Q: What does GGA-PBEsol give for Ba15PdHf16O48 (Imm2, No. 44)?
A: The calculated density is 8.42 g cm⁻³ and the signed distance to the hull of all other phases (positive above) is 29 meV per atom.

Task: estimate the r²SCAN result for the (110) surface of VIr2Al8 (Immm).
Answer: surface energy γ 1.7 J m⁻²

Task: estimate the r2SCAN (on a learned potential's structures, which DFT didn't relax again where its forces were small, with any size correction from that potential's own relaxations) result for orthorhombic barium metasilicate.
Answer: interstitial Cu migration barrier along the lowest-energy path 0.216 eV

Task: estimate the r²SCAN result for D019 PuGa3.
Answer: magnetic moment 0.0 Bohr magnetons per atom

Q: What does HSE give for Ac3UO7 (Cmcm, No. 63)?
A: The average volume per atom is 17 Å3/atom.

Q: What does r2SCANh give for CaMo2O4 (I-4m2)?
A: The formation enthalpy is -2.2 eV atom⁻¹.

Task: estimate the r2SCAN+rVV10 result for Mg4Te3S (I-42m, No. 121).
Answer: G 15 GPa and Young's modulus 40 GPa

Q: What does r²SCAN give for AgSc16Mo7O48 (Fmmm, No. 69)?
A: The calculated bandgap is 0.0 eV.

Task: estimate the PET-MAD, on structures that it relaxed and DFT didn't result for an YHf4N6(130) slab (Cmcm, No. 63) (remark: on (130), O next to Y, H to N).
Answer: H2O dissociation final-state energy E_FS (adjacent fragments, ML potential energies and geometries) -1.62 eV

Task: estimate the r²SCAN result for a single copper impurity atom in Ti2GeSi3 (Pmmn, No. 59).
Answer: solution energy of Cu -0.18 eV, solution enthalpy ΔH_sol of Cu at the solid solubility limit -0.06 eV, V(cell with one Cu solute) − V(pristine cell) -2.9 Å3 and solution enthalpy difference (at saturation minus from the element) 0.12 eV

Task: estimate the r²SCAN result for a Ni3PdSi4(012) slab (P2_1/m, No. 11) (no spin).
Answer: work function Φ 4.8 eV

Q: What does r2SCAN+rVV10 give for Pb4Sn11TaTe16 (Cm, No. 8)?
A: The G is 21 GPa and the Young's modulus is 52 GPa.

Task: estimate the r²SCAN result for HfTa5C6 (C2/m, No. 12).
Answer: formation enthalpy -0.8 eV atom⁻¹

Q: What does r²SCAN give for Al7BN8 (Cm, No. 8)?
A: The calculated bandgap is 4.3 eV.

Q: What does r2SCAN+rVV10 give for Sc4Bi3Te (Cmmm, No. 65)?
A: The surface energy for the energetically favored orientation and termination is 0.61 J m⁻² and the work function of the most stable termination of the lowest-energy surface is 3.81 eV.

Task: estimate the HSE result for Ba5SrO6 (C2/m).
Answer: calculated bandgap 3.4 eV

Q: What does r²SCAN give for a Ti2TcCo(221) slab (Fm-3m, No. 225)?
A: The work function Φ is 4.0 eV.

Q: What does r²SCAN give for Zr3Ga3C5 (P6_3/mmc, No. 194)?
A: The calculated density is 6.53 g cm⁻³, the signed distance to the hull of all other phases (positive above) is 194 meV per atom, the cohesive energy E_c is 6.15 eV atom⁻¹ and the DOS(E_F) is 0.09 per eV per atom.

Task: estimate the HSE06+D3 result for defect chalcopyrite zinc aluminum telluride.
Answer: average volume per atom 29 Å3/atom

Task: estimate the r2SCAN+rVV10 result for Ba2O(SeO4) (P2_1/c, No. 14).
Answer: Wulff-averaged surface energy 0.47 J m⁻², area fraction of the dominant facet family in the Wulff shape 30 %, flatness of the equilibrium crystal shape 1.32, equilibrium crystal shape (ECS) elongation 1.037, ECS sphericity 0.89 and formation energy of a 5 nm nanoparticle -2.072 eV atom⁻¹

Q: What does r2SCAN+rVV10 give for IrSi3P3 (P1)?
A: The average volume per atom is 17 Å3/atom.

Q: What does r²SCAN give for a θ-CuGa2(100) slab?
A: The surface energy γ is 1.0 J m⁻².

Task: estimate the r2SCAN, from the elastic constants result for NaCuZrSe3 (Pnma, No. 62).
Answer: v_L (polycrystal) 3.47 km s⁻¹, polycrystalline shear wave velocity v_s 1.86 km s⁻¹ and θ_D from the elastic constants C_ij 206 K

Q: What does band alignment in G0W0 (on r2SCAN's bands) give for the (110) surface of MgAl2SiN4 (I-42m) (remark: from the mean of two faces 0.8 eV apart)?
A: The G0W0 ionization potential of the most stable surface is 7.46 eV and the G0W0 electron affinity is 2.17 eV.

Q: What does G₀W₀@r2SCAN give for RaSr3Ti4O12 (Im-3m)?
A: The calculated G0W0 band gap is 3.53 eV.

Q: What does r²SCAN give for a FeCo3Ge(110) slab (Cmcm, No. 63)?
A: The surface energy γ is 2.2 J m⁻².

Q: What does r²SCAN give for LiInO2 (R-3m)?
A: The bulk modulus B is 106 GPa.

Task: estimate the HSEsol result for PbMg7Cd8Te8Se8 (P1, No. 1).
Answer: average volume per atom 31 Å3/atom

Task: estimate the r²SCAN result for Ca6MnN5 (P6_3/mcm, No. 193).
Answer: G 42 GPa and Young's modulus 108 GPa

Task: estimate the r²SCAN result for V7Os (I4/mmm, No. 139) (remark: the magnetic order is undecided).
Answer: largest site-resolved magnetic moment 0.47 Bohr magnetons, saturation magnetic polarisation J_s 0.00 T, unsigned degree of spin polarisation at E_F 0.00 % and energy by which FM order is favored over the best competing order -3 meV per magnetic atom

Q: What does HSE06 with spin-orbit coupling where it matters, over all directions give for Pb2MgTeO6 (Fm-3m)?
A: The m_e* is 0.36 m_e.

Task: estimate the an optimally tuned hybrid (PBE-based, with a spin-orbit correction) result for ZnAlSbTe (R3m, No. 160).
Answer: calculated smallest vertical gap minus fundamental gap at the optimally tuned hybrid level 0.00 eV